| Crystal | Symmetry | Case | Theory | Result |
|---|---|---|---|---|
| LaSc3As4Se4 | Pm | on the lattice of LaSc3As4Te4 | DFT (PBEsol) | computed smallest direct gap 0.365 eV |
| orthorhombic HfZr2N2 | Immm | - | DFT (PBEsol) | elastic Debye temperature 471.8 K |
| trigonal In2Ga2N3As | P3m1 | -0.8% uniaxial strain along [0001] | DFT (r2SCAN) | density of states within about 0.2 eV of the Fermi level 0.064 states/eV per atom; energy relative to the unstrained cell 0.619 meV/atom; uniaxial stress, positive in tension -1.514 GPa |
| rhombohedral carbon disulfide | R-3c | at 1 GPa | DFT-LDA | computed smallest direct gap 2.342 eV |
| monoclinic PZO | P21/m | - | DFT (r2SCAN) | elastic Debye temperature 329.4 K |
| orthorhombic C6H6O7 | P212121 | at 2 GPa | evGW@r2SCAN | computed band gap 8.77 eV |
| monoclinic Ti5Mg2 | C2/m | +2.25% uniaxial strain along [010] | MACE-MPA-0 (machine-learned potential) | volume 18.3 Å³/atom |
| Ru2CoAgAl6 | Amm2 | at 5 GPa | DFT (r2SCAN) | computed band gap 0.00 eV |